Computed values

According to r2SCAN, LiAg2VO4 (space group #13) has a magnetization M of 0.00 μB/atom.